crystal & space group & functional & result \\
\hline
La$_2$PtNi$_3$ & R$\bar{3}$m & HISS & lowest optical phonon at the zone centre (negative if imaginary) 63.90 cm⁻¹ \\
HfGaS$_2$ & R$\bar{3}$m & r2SCAN & density of states within about 0.2 eV of the Fermi level 0.426 states/eV per atom; mean Fermi velocity 5.706 10⁵ m/s; shear modulus (Hill average) 16.09 GPa; Young's modulus (Hill average) 42.30 GPa; elastic constant C11 103.3 GPa; elastic constant C12 28.19 GPa \\